Formula	Space group	Theory	Result
Cs2SnCl4I2	I4/mmm	PET-OMat-S+D3(BJ) (machine-learned potential)	polycrystalline shear modulus in the Voigt-Reuss-Hill approximation 6.66 GPa; Young's modulus (Voigt–Reuss–Hill average) 16.97 GPa; elastic modulus C11 20.74 GPa; elastic modulus C12 7.28 GPa; elastic modulus C13 8.58 GPa; elastic modulus C33 22.29 GPa
tetragonal PdAl₂Se₄	No. 111	PET-OMAD-S (machine-learned potential)	polycrystalline shear modulus in the Voigt-Reuss-Hill approximation 12.82 GPa; Young's modulus (Voigt–Reuss–Hill average) 34.79 GPa; elastic modulus C11 54.48 GPa; elastic modulus C12 42.67 GPa; elastic modulus C13 31.28 GPa; elastic modulus C33 49.98 GPa
tetragonal Ru₄Ni₂Al₃Ga₃	No. 139	PET-OMat-S (machine-learned potential)	polycrystalline shear modulus in the Voigt-Reuss-Hill approximation 86.15 GPa; Young's modulus (Voigt–Reuss–Hill average) 222.3 GPa; Γ-point frequency of the computational cell's topmost phonon branch 311.8 cm^-1; ΔH_mix relative to Ru₂NiAl₃ (P4/mmm) and Ru₂NiGa₃ (P4/mmm) -1.264 meV per atom; polycrystalline Poisson's ratio ν (Hill average) 0.290; speed of sound (longitudinal, polycrystalline) 5.865 km s⁻¹
hexagonal SrTl₂P₂	No. 194	PET-OMAD-S (machine-learned potential)	polycrystalline shear modulus in the Voigt-Reuss-Hill approximation 26.15 GPa; Young's modulus (Voigt–Reuss–Hill average) 65.73 GPa; elastic modulus C11 84.74 GPa; elastic modulus C12 26.25 GPa; elastic modulus C13 25.57 GPa; elastic modulus C33 81.05 GPa
K5CuSbAs	R3m	GGA-PBEsol	polycrystalline shear modulus in the Voigt-Reuss-Hill approximation 6.10 GPa; Young's modulus (Voigt–Reuss–Hill average) 16.46 GPa; elastic modulus C11 33.18 GPa; elastic modulus C12 15.17 GPa; elastic modulus C13 4.44 GPa
trigonal Pb₂MgS₃	No. 164	PET-OMat-S (machine-learned potential)	polycrystalline shear modulus in the Voigt-Reuss-Hill approximation 29.53 GPa; Young's modulus (Voigt–Reuss–Hill average) 75.59 GPa; elastic modulus C11 83.82 GPa; elastic modulus C12 36.08 GPa; elastic modulus C13 44.19 GPa; elastic modulus C33 103.8 GPa
monoclinic PtAg₂Cu₃	No. 10	EAM (force field)	polycrystalline shear modulus in the Voigt-Reuss-Hill approximation 37.39 GPa; Young's modulus (Voigt–Reuss–Hill average) 101.6 GPa; polycrystalline Poisson's ratio ν (Hill average) 0.358; speed of sound (longitudinal, polycrystalline) 3.773 km s⁻¹; transverse elastic wave velocity in the polycrystal 1.772 km s⁻¹; Debye temperature derived from elastic moduli 246.5 K
monoclinic SbB₃O₆	No. 5	PET-OMAD-S (machine-learned potential)	polycrystalline shear modulus in the Voigt-Reuss-Hill approximation 38.27 GPa; Young's modulus (Voigt–Reuss–Hill average) 94.09 GPa; polycrystalline Poisson's ratio ν (Hill average) 0.229; speed of sound (longitudinal, polycrystalline) 5.426 km s⁻¹; transverse elastic wave velocity in the polycrystal 3.216 km s⁻¹; Debye temperature derived from elastic moduli 473.6 K
monoclinic Ta₂W₂Ru	No. 12	PET-MAD-S 1.6 (machine-learned potential)	polycrystalline shear modulus in the Voigt-Reuss-Hill approximation 102.8 GPa; Young's modulus (Voigt–Reuss–Hill average) 266.0 GPa; polycrystalline Poisson's ratio ν (Hill average) 0.293; speed of sound (longitudinal, polycrystalline) 4.543 km s⁻¹; transverse elastic wave velocity in the polycrystal 2.457 km s⁻¹; Debye temperature derived from elastic moduli 322.7 K
orthorhombic InAl₂B₂N₅	No. 44	optPBE-vdW	polycrystalline shear modulus in the Voigt-Reuss-Hill approximation 124.9 GPa; Young's modulus (Voigt–Reuss–Hill average) 314.3 GPa; polycrystalline Poisson's ratio ν (Hill average) 0.258; speed of sound (longitudinal, polycrystalline) 9.142 km s⁻¹; transverse elastic wave velocity in the polycrystal 5.220 km s⁻¹
orthorhombic ordered ZnS₀.₄Te₀.₆	No. 44	Stillinger-Weber (force field)	polycrystalline shear modulus in the Voigt-Reuss-Hill approximation 31.55 GPa; Young's modulus (Voigt–Reuss–Hill average) 83.86 GPa; polycrystalline Poisson's ratio ν (Hill average) 0.329; speed of sound (longitudinal, polycrystalline) 4.896 km s⁻¹; transverse elastic wave velocity in the polycrystal 2.470 km s⁻¹; Debye temperature derived from elastic moduli 282.5 K
triclinic Sb₄Te₄SeS₃	No. 1	PET-OMAD-S+D3(BJ) (machine-learned potential)	polycrystalline shear modulus in the Voigt-Reuss-Hill approximation 17.84 GPa; Young's modulus (Voigt–Reuss–Hill average) 46.94 GPa; Γ-point frequency of the computational cell's topmost phonon branch 304.0 cm^-1; polycrystalline Poisson's ratio ν (Hill average) 0.315; speed of sound (longitudinal, polycrystalline) 3.228 km s⁻¹; transverse elastic wave velocity in the polycrystal 1.677 km s⁻¹
rhombohedral RhAl	No. 166	PET-OMAD-S (machine-learned potential)	polycrystalline shear modulus in the Voigt-Reuss-Hill approximation 99.10 GPa; Young's modulus (Voigt–Reuss–Hill average) 253.3 GPa; elastic modulus C11 299.4 GPa; elastic modulus C12 135.8 GPa; elastic modulus C44 112.7 GPa; polycrystalline Poisson's ratio ν (Hill average) 0.278
tetragonal TiNbRuAl₅	No. 123	PET-OMat-S (machine-learned potential)	polycrystalline shear modulus in the Voigt-Reuss-Hill approximation 63.23 GPa; Young's modulus (Voigt–Reuss–Hill average) 161.7 GPa; elastic modulus C11 183.7 GPa; elastic modulus C12 125.5 GPa; elastic modulus C13 68.68 GPa; elastic modulus C33 206.7 GPa
La6Sn2ON	Fm-3m	SevenNet-l3i5 (machine-learned potential)	polycrystalline shear modulus in the Voigt-Reuss-Hill approximation 17.29 GPa; Young's modulus (Voigt–Reuss–Hill average) 47.55 GPa; Γ-point frequency of the computational cell's topmost phonon branch 300.1 cm^-1; ΔH_mix relative to La₃SnO (Pm3̄m) and La₃SnN (Pm3̄m) -17.41 meV per atom; polycrystalline Poisson's ratio ν (Hill average) 0.375; speed of sound (longitudinal, polycrystalline) 3.549 km s⁻¹
tetragonal NbRhIr₂	No. 123	PET-OMAD-S (machine-learned potential)	polycrystalline shear modulus in the Voigt-Reuss-Hill approximation 174.3 GPa; Young's modulus (Voigt–Reuss–Hill average) 432.1 GPa; elastic modulus C11 454.9 GPa; elastic modulus C12 187.4 GPa; elastic modulus C13 189.1 GPa; elastic modulus C33 446.3 GPa